Relaxed structures from a DFT study of a Ga dangling bond (backed by three N) near the interface of Si3N4 on GaN(1-100)

They can include metastable forms and reference structures, such as a clean host or a free molecule. Learned potentials proposed many of the starting structures, and made any amorphous part.

A periodic cell (Ga160H35N300Si100, net moment 1 μB), relaxed in HSE06:
595
Lattice="12.7344 10.3688 0 -12.7344 10.3688 0 -0.7444 -0.0573 24.4299" pbc="T T T"
Ga -1.794 2.439 0.526
N 4.559 4.469 0.527
Ga -8.05 12.79 0.454
Ga -1.795 12.808 0.529
Ga 4.685 12.79 0.453
Ga -4.949 12.963 0.453
Ga 7.786 12.963 0.451
N 4.559 14.839 0.528
N -11.307 9.608 0.617
N 1.427 9.609 0.619
Ga 1.466 2.527 0.66
N -5.042 4.609 0.7
N 1.294 4.576 0.698
N -1.89 9.691 0.692
N 10.845 9.692 0.689
Ga 1.466 12.897 0.662
N 1.294 14.946 0.699
N -5.043 14.977 0.698
N -1.906 4.458 0.751
N -1.907 14.827 0.751
Ga -1.898 7.726 0.93
Ga 1.28 7.687 0.912
Ga -8.181 7.75 0.931
Ga 4.553 7.75 0.931
N -7.999 9.69 0.856
N 4.734 9.69 0.855
Ga -1.898 18.095 0.929
Ga 1.28 18.056 0.912
Ga -5.02 7.712 0.964
Ga 7.714 7.712 0.963
N -4.965 9.651 0.981
N 7.77 9.651 0.978
Ga -0.194 10.335 1.521
Ga 12.541 10.335 1.519
N -3.397 12.318 1.544
N 9.339 12.318 1.542
N -0.191 1.92 1.554
Ga 2.954 5.135 1.577
Ga -9.703 10.339 1.637
Ga 3.031 10.34 1.638
N -9.64 12.299 1.599
N -0.192 12.29 1.556
N 3.095 12.3 1.6
N -6.48 12.359 1.58
N 6.255 12.359 1.578
Ga 2.954 15.504 1.578
Ga -3.455 5.137 1.739
Ga -0.291 5.144 1.693
Ga 6.104 5.127 1.685
Ga -3.379 10.38 1.737
Ga 9.356 10.379 1.734
Ga -3.456 15.506 1.739
Ga -0.292 15.513 1.694
Ga 6.104 15.497 1.686
N -6.631 7.064 1.839
N -0.319 7.103 1.848
N 2.915 7.086 1.754
N 6.104 7.063 1.837
Ga -6.513 10.422 1.795
Ga 6.222 10.422 1.792
N -0.319 17.472 1.847
N 2.914 17.455 1.754
N -3.451 7.076 1.878
N -3.451 17.445 1.877
Ga -0.212 2.54 3.434
Ga 3.024 2.559 3.446
N 2.972 4.513 3.441
N -0.207 9.719 3.423
Ga -3.394 12.924 3.446
Ga -0.212 12.909 3.436
Ga 3.023 12.928 3.447
Ga 9.341 12.924 3.443
N 2.971 14.883 3.442
N -0.206 20.087 3.421
N -3.428 4.496 3.547
N -0.242 4.492 3.512
N -9.756 9.699 3.473
N 2.978 9.699 3.473
Ga -6.551 12.939 3.457
Ga 6.183 12.939 3.455
N -6.605 14.878 3.51
N -3.428 14.864 3.547
N -0.242 14.861 3.513
N 6.129 14.879 3.51
Ga 2.939 7.734 3.57
Ga 6.131 7.75 3.62
Ga -6.604 7.75 3.621
Ga -3.422 7.751 3.648
Ga -0.255 7.759 3.62
Ga 9.313 7.75 3.647
N -6.565 9.714 3.589
N -3.377 9.714 3.554
N 6.17 9.714 3.584
N 9.358 9.714 3.551
Ga -0.255 18.128 3.619
Ga 2.939 18.103 3.57
N -1.797 1.926 4.391
N 1.401 1.931 4.368
Ga 1.372 5.139 4.404
Ga 4.537 5.153 4.431
Ga -11.356 10.346 4.381
Ga -8.181 10.348 4.443
Ga -1.771 10.346 4.426
Ga 1.377 10.347 4.382
Ga 4.555 10.348 4.439
Ga 10.964 10.345 4.423
N -8.142 12.299 4.41
N -4.972 12.301 4.413
N -1.797 12.295 4.394
N 1.4 12.301 4.369
N 4.593 12.3 4.409
N 7.763 12.301 4.41
Ga 1.372 15.507 4.405
Ga 4.537 15.523 4.431
Ga -1.823 5.141 4.461
Ga -5.016 5.153 4.463
N -8.21 7.107 4.495
N -5.021 7.104 4.53
N -1.831 7.097 4.533
N 1.354 7.098 4.481
N 4.526 7.107 4.493
N 7.714 7.103 4.528
Ga -4.969 10.352 4.475
Ga 7.765 10.352 4.47
Ga -5.016 15.521 4.463
Ga -1.823 15.509 4.462
N -1.831 17.465 4.533
N 1.354 17.467 4.481
Ga 1.388 2.557 6.235
N -11.357 9.7 6.228
N 1.376 9.7 6.229
Ga 1.388 12.926 6.236
Ga -1.797 2.551 6.257
N -5.009 4.513 6.292
N -1.82 4.502 6.295
N 1.383 4.51 6.254
N 4.555 4.519 6.271
Ga -5.011 7.747 6.345
Ga -1.826 7.737 6.345
Ga 1.365 7.739 6.303
Ga 7.724 7.746 6.343
Ga -8.192 7.751 6.32
Ga 4.544 7.75 6.317
N -8.187 9.707 6.271
N -4.977 9.703 6.29
N -1.78 9.696 6.266
N 4.55 9.707 6.265
N 7.757 9.701 6.283
N 10.955 9.695 6.262
Ga -8.159 12.937 6.262
Ga -4.981 12.932 6.272
Ga -1.797 12.919 6.26
Ga 4.576 12.938 6.26
Ga 7.753 12.933 6.269
N -5.009 14.88 6.293
N -1.82 14.87 6.297
N 1.382 14.879 6.255
N 4.554 14.89 6.272
Ga -1.825 18.105 6.345
Ga 1.365 18.108 6.304
N -0.195 1.915 7.186
Ga -3.419 5.139 7.226
Ga -0.213 5.131 7.195
Ga 2.967 5.151 7.203
N -6.606 7.112 7.245
N -3.425 7.093 7.249
N -0.222 7.088 7.219
N 2.953 7.105 7.218
N 6.128 7.111 7.244
Ga -12.926 10.329 7.188
Ga -9.782 10.344 7.178
Ga -3.374 10.334 7.183
Ga -0.193 10.329 7.193
Ga 2.955 10.346 7.171
Ga 9.358 10.334 7.174
Ga -6.583 10.352 7.168
Ga 6.153 10.352 7.163
N -9.759 12.3 7.184
N -6.576 12.308 7.21
N -3.385 12.289 7.198
N -0.195 12.284 7.189
N 2.977 12.302 7.182
N 6.16 12.308 7.207
N 9.349 12.289 7.193
Ga -6.595 15.525 7.224
Ga -3.419 15.505 7.229
Ga -0.213 15.5 7.198
Ga 2.966 15.521 7.205
Ga 6.14 15.526 7.223
N -3.425 17.46 7.247
N -0.222 17.457 7.22
N 2.952 17.475 7.223
Ga -3.385 2.548 9.049
Ga -0.189 2.529 9.049
N -0.208 4.481 9.031
N 2.987 4.527 9.049
Ga -0.24 7.72 9.043
Ga -9.781 7.751 9.047
Ga 2.956 7.753 9.041
N -9.772 9.708 9.01
N -6.579 9.722 8.978
N -3.379 9.678 8.997
N -0.179 9.677 9.03
N 2.97 9.709 8.998
N 6.159 9.721 8.972
N 9.35 9.675 8.984
Ga -9.751 12.947 9.033
Ga 2.986 12.949 9.031
N -0.208 14.85 9.034
Ga -0.24 18.087 9.045
N -0.179 20.045 9.025
N -3.438 4.497 9.065
Ga -3.445 7.723 9.082
Ga -6.6 7.766 9.077
Ga 6.135 7.765 9.076
Ga -3.383 12.914 9.055
Ga -0.188 12.898 9.052
Ga -6.569 12.957 9.067
Ga 6.167 12.958 9.064
N -6.587 14.901 9.063
N -3.437 14.863 9.068
N 2.986 14.898 9.052
N 6.148 14.901 9.061
Ga -3.446 18.088 9.079
Ga -1.82 5.09 9.949
N -1.84 7.044 9.942
N 1.356 7.084 9.937
Ga -4.974 10.347 9.876
Ga -1.786 10.282 9.936
Ga 7.762 10.346 9.872
Ga 10.939 10.283 9.912
Ga -8.166 10.398 9.872
Ga 4.573 10.397 9.864
N -1.841 17.41 9.942
N 1.354 17.457 9.948
N -1.783 1.87 9.97
N 1.42 1.903 9.992
Ga 1.381 5.126 9.958
Ga -5.023 5.151 10.043
Ga 4.577 5.171 10.014
N -8.199 7.125 9.983
N -5.038 7.103 10.039
N 4.535 7.124 9.982
N 7.696 7.101 10.038
Ga -11.335 10.317 9.993
Ga 1.409 10.319 9.984
N -1.781 12.236 9.976
N -4.971 12.311 9.998
N 1.424 12.274 9.989
N 7.765 12.31 9.995
N -8.179 12.357 10.008
N 4.558 12.357 10.005
Ga -5.022 15.518 10.046
Ga -1.82 15.455 9.955
Ga 1.379 15.495 9.965
Ga 4.579 15.541 10.014
N -4.976 9.681 11.642
N 7.768 9.679 11.638
N -8.12 9.776 11.643
N 4.632 9.775 11.634
Ga 1.304 7.732 11.737
N -1.776 9.576 11.733
N 10.953 9.579 11.694
Ga -1.758 2.453 11.827
Ga 1.461 2.519 11.837
N -1.832 4.394 11.753
N 1.411 4.463 11.781
Ga -1.898 7.636 11.767
Ga -8.248 7.819 11.785
Ga 4.486 7.822 11.782
N 1.475 9.682 11.828
Ga -1.751 12.809 11.835
Ga 1.464 12.881 11.836
N -1.831 14.755 11.758
N 1.408 14.829 11.788
Ga -1.899 18.004 11.765
Ga 1.296 18.096 11.754
N -5.074 4.544 11.905
N 4.609 4.617 11.882
Ga -5.081 7.759 11.896
Ga 7.654 7.757 11.896
N -11.3 9.687 11.856
Ga -8.169 13.038 11.873
Ga -4.936 12.96 11.861
Ga 4.572 13.037 11.87
Ga 7.802 12.96 11.857
N -5.075 14.912 11.911
N 4.613 14.984 11.881
Ga -6.51 10.412 12.545
Ga 6.236 10.411 12.54
N -0.293 6.946 12.622
Ga -3.378 10.141 12.629
Ga 9.365 10.14 12.624
N -6.562 12.333 12.647
N 6.179 12.332 12.645
N -0.3 17.316 12.633
Ga -0.23 4.955 12.704
N 2.85 7.102 12.708
Ga 3.153 10.336 12.744
Ga -0.234 15.312 12.715
N 2.856 17.463 12.704
N -0.094 1.853 12.756
Ga -3.401 4.955 12.787
Ga 2.943 5.167 12.762
N -3.464 6.937 12.767
Ga -12.959 10.244 12.753
Ga -0.177 10.191 12.829
Ga -9.597 10.33 12.767
N -3.355 12.1 12.788
N 9.385 12.101 12.79
N -0.084 12.202 12.757
Ga -3.399 15.316 12.793
Ga 2.947 15.528 12.762
N -3.464 17.302 12.766
N -6.732 7.369 12.935
N 6 7.369 12.933
Ga -6.613 5.298 13.043
Ga 6.119 5.299 13.043
N -9.7 12.295 12.982
N 3.042 12.296 12.978
H 6.17 12.508 13.649
H -6.57 12.51 13.651
N -8.894 9.158 14.136
N 3.842 9.173 14.128
H -0.76 20.253 14.148
Si -10.063 7.973 14.227
Si 2.658 8.003 14.218
N -3.789 9.194 14.208
N 8.965 9.191 14.208
Si -0.307 7.435 14.277
Si 5.452 8.553 14.347
Si -0.297 17.775 14.297
N -3.433 3.881 14.37
N -0.304 4.053 14.353
N 3.167 4.35 14.413
Si -3.463 7.541 14.441
Si -7.281 8.551 14.352
N -6.372 9.972 14.374
N 6.374 9.965 14.366
N -3.426 14.236 14.378
N -0.32 14.393 14.36
N 3.175 14.713 14.414
Si -3.458 17.902 14.442
Si -3.152 2.192 14.509
Si -0.105 2.391 14.461
Si -3.148 12.544 14.508
Si -0.096 12.732 14.458
N 1.028 8.497 14.602
Si 2.916 13.031 14.65
N 1.056 18.806 14.61
Si -9.827 13.036 14.65
N -1.855 7.539 14.95
N -6.721 15.37 14.993
N 6.019 15.368 14.993
N -1.853 17.866 14.959
N -1.567 1.783 15.122
N -1.557 12.085 15.09
Si -4.867 10.04 15.19
Si 7.878 10.036 15.183
N 1.399 2.153 15.398
N 0.283 6.313 15.411
N 1.407 12.516 15.399
N 0.288 16.646 15.423
H -1.557 0.861 15.539
Si 4.47 4.429 15.526
N -4.314 6.321 15.489
Si 4.477 14.793 15.528
N -4.318 16.683 15.487
H -1.556 11.186 15.555
N -4.149 11.592 15.63
N 8.585 11.594 15.624
N 2.852 7.185 15.687
N 5.561 7.577 15.746
N 2.874 17.516 15.693
Si -0.361 4.845 15.846
N -7.162 7.576 15.752
N -8.471 13.031 15.81
N 4.27 13.026 15.813
Si -3.555 4.684 15.853
H -1.789 7.327 15.938
Si -3.56 15.045 15.858
Si -0.367 15.184 15.853
H -1.796 17.642 15.944
Si -5.977 6.308 16.033
Si 6.751 6.311 16.031
Si 1.252 7.479 16.094
Si 1.271 17.811 16.094
N -1.959 4.869 16.509
N 7.685 9.04 16.543
H -5.418 13.893 16.476
H 7.327 13.892 16.461
N -1.964 15.219 16.518
N -5.052 9.046 16.551
Si -8.54 7.118 16.693
Si 4.178 7.128 16.684
H -6.025 8.791 16.683
H 6.708 8.803 16.678
N -4.479 3.558 16.878
N -10.517 10.484 16.903
N 2.214 10.483 16.911
N -4.486 13.925 16.886
N 4.249 5.386 16.981
N 4.264 15.744 16.987
Si 1.61 1.761 17.14
H 1.573 4.886 17.123
Si 1.613 12.131 17.144
H 1.57 15.236 17.123
N 0.633 4.522 17.235
N 0.633 14.867 17.239
Si -4.089 12.249 17.296
Si 8.649 12.249 17.291
Si -8.325 12.619 17.474
Si 4.414 12.617 17.477
N 0.781 8.035 17.576
H -2.839 9.78 17.595
H 9.897 9.776 17.589
N 0.784 18.394 17.565
N -6.129 6.263 17.893
N 6.6 6.264 17.889
Si 8.519 9.466 17.947
Si -11.705 9.723 17.858
Si 1.026 9.734 17.874
N -0.698 20.32 17.946
Si -4.217 9.47 17.954
N -0.704 9.954 17.951
N -7.964 10.98 18.033
N 4.771 10.978 18.035
Si -1.876 5.347 18.122
N -8.896 8.104 18.078
N 3.832 8.107 18.077
Si -9.313 9.849 18.102
Si 3.419 9.851 18.107
N -9.9 12.898 18.141
N 2.839 12.897 18.145
Si -1.876 15.71 18.127
Si 5.359 5.102 18.245
N -7.126 13.671 18.235
N 5.617 13.664 18.239
N 0.23 2.006 18.267
N -2.641 2.114 18.279
N -1.836 7.04 18.313
N -5.007 11.041 18.303
N 7.728 11.037 18.296
N 0.231 12.368 18.276
N -2.642 12.484 18.28
Si 5.371 15.464 18.251
N -1.834 17.404 18.311
Si -0.666 8.222 18.477
Si -0.66 18.585 18.47
Si -1.239 1.053 18.709
Si 0.363 3.707 18.72
Si -1.243 11.422 18.715
Si 0.363 14.068 18.73
H 2.33 6.196 18.858
H 2.338 16.56 18.857
N -3.405 5.135 18.972
N -4.284 8.078 18.965
N 8.45 8.074 18.959
Si -6.536 10.653 19.026
Si 6.201 10.65 19.024
N -3.405 15.501 18.976
N -1.167 4.221 19.235
N -10.652 9.847 19.239
N 2.083 9.854 19.249
N -1.167 14.587 19.243
Si -5.888 7.513 19.275
Si 6.846 7.511 19.271
Si -2.779 3.52 19.407
Si -3.207 6.842 19.392
Si 3.414 7.007 19.408
N -6.703 9.013 19.402
N 6.032 9.01 19.399
Si -2.78 13.888 19.411
Si -3.206 17.21 19.39
Si 3.42 17.373 19.41
N 4.762 5.865 19.705
N 4.768 16.23 19.708
Si 2.748 2.896 19.86
N 1.559 4.179 19.915
H -5.231 4.355 19.895
Si -6.949 13.148 19.903
Si 5.79 13.144 19.906
Si 2.752 13.263 19.864
N 1.562 14.546 19.919
H -5.233 14.725 19.892
N -0.153 8.375 20.082
H -7.393 8.941 20.143
H 5.342 8.939 20.141
N -0.152 18.74 20.078
N -1.692 10.833 20.367
N 11.047 10.833 20.362
Si -11.257 8.926 20.519
Si 1.477 8.93 20.526
N 6.014 11.549 20.508
N -6.727 11.553 20.508
N -8.43 13.649 20.498
N 4.308 13.644 20.5
N -5.784 14.215 20.585
N 6.951 14.215 20.588
N -9.92 7.831 20.811
N 2.813 7.833 20.811
N -3.291 2.833 20.929
N -3.292 13.2 20.933
H -0.67 3.355 20.951
N -2.77 6.887 21.011
N -5.861 7.235 21.003
N 6.875 7.233 21
N -10.629 12.189 21.001
N 2.107 12.19 21.006
H -0.672 13.725 20.959
N -2.769 17.257 21.009
Si 4.774 4.809 21.109
Si 4.778 15.174 21.112
H -2.063 6.18 21.221
Si -0.868 9.512 21.172
H -2.062 16.55 21.219
Si -0.866 19.879 21.166
H -5.767 6.275 21.294
H 6.976 6.273 21.29
H -9.972 11.522 21.377
H 2.762 11.521 21.381
Si 1.744 4.983 21.466
Si 1.746 15.351 21.47
Si -2.121 1.712 21.555
N -0.645 2.541 21.555
Si -2.122 12.081 21.56
N -0.646 12.908 21.559
N -12.044 9.776 21.81
N 0.687 9.78 21.814
N 3.345 5.227 21.876
Si -4.719 13.606 21.877
Si 8.018 13.605 21.877
N 3.348 15.591 21.877
Si 0.948 2.323 22.151
Si 0.948 12.692 22.154
Si -6.853 11.385 22.298
Si 5.884 11.382 22.298
N 1.156 6.388 22.363
Si -2.963 7.828 22.389
Si -5.802 8.27 22.444
Si 6.933 8.269 22.442
N 1.159 16.757 22.364
Si -2.962 18.197 22.387
H -1.172 3.911 22.47
Si 2.619 7.443 22.5
N -1.767 9.059 22.53
H -1.171 14.279 22.475
Si 2.619 17.815 22.501
N -1.766 19.429 22.526
N 8.508 9.033 22.648
N 1.21 3.92 22.662
N -4.227 9.034 22.651
N -6.995 9.594 22.671
N 5.739 9.592 22.67
N 1.209 14.288 22.664
N -7.16 15.223 22.681
N 5.576 15.222 22.684
N -4.29 4.603 22.858
N -1.285 4.852 22.866
N -5.624 12.478 22.907
N 7.113 12.477 22.907
N -4.291 14.973 22.857
N -1.285 15.221 22.867
N -10.049 9.18 23.105
N 2.685 9.18 23.105
N -2.605 11.69 23.197
N 10.131 11.69 23.193
N -8.309 11.625 23.305
N 4.428 11.624 23.304
Si 0.327 5.196 23.431
Si 4.07 5.295 23.432
Si -2.907 10.021 23.387
Si 9.829 10.021 23.384
Si -11.52 10.078 23.383
Si 1.214 10.079 23.387
Si 0.327 15.566 23.432
Si 4.071 15.664 23.432
Si -5.743 5.335 23.524
Si -8.553 9.923 23.532
Si 4.182 9.922 23.531
Si -5.745 15.703 23.522
N 1.017 1.388 23.56
Si -2.786 5.158 23.581
N -5.845 7.032 23.647
N 6.889 7.031 23.645
N 1.018 11.757 23.564
Si -2.787 15.528 23.581
N -2.851 6.821 23.734
N -8.993 6.926 23.681
N 3.74 6.926 23.682
N -2.851 17.19 23.732
H 0.005 6.813 24.087
H 0.004 17.182 24.086
H -5.768 9.849 24.427
H 6.967 9.848 24.424
